Simulation summary

wurtzite AlN in P6$_{3}$mc, complex formed by a substitutional Zn impurity at the Al site and an Al vacancy defect, spin magnetic moments of 3 and 2 μB in charge states +1 and 0, respectively by HSE (remark: the same atoms are lower as another defect; the spin is unsure; may be a broken-symmetry spin state; such values missed their lab check) → reorganisation energy λ for q = +1, starting at the q = 0 equilibrium geometry 0.59 eV, electron–phonon coupling strength (Huang–Rhys factor) in charge state +1, from the geometry of charge state 0 14, effective phonon frequency ħΩ for charge state +1 in the +1/0 configuration coordinate diagram 34 meV, reorganisation energy λ for q = 0, starting at the q = +1 equilibrium geometry 0.74 eV, electron–phonon coupling strength (Huang–Rhys factor) in charge state 0, from the geometry of charge state +1 14, effective phonon frequency ħΩ for charge state 0 in the +1/0 configuration coordinate diagram 43 meV